InGaZnO4 in a low-density amorphous state at 5.53 g/cm³, Ga atom (bonded to 4 O; 4.00 Å from the defect) at an O vacancy holding two H (charge 0; as two H on metals; the missing O was bonded to 2 In and 1 Zn; nearest metals In at 2.0 Å, Zn at 2.1 Å, In at 2.1 Å, Zn at 3.6 Å and Zn at 3.6 Å)
functional: DFT-r2SCAN
remark: such values missed their lab check; a learned potential made the glass
C_Q (e²qQ/h) of ⁷¹Ga: 11.3 MHz
asymmetry parameter η of the electric field gradient tensor: 0.77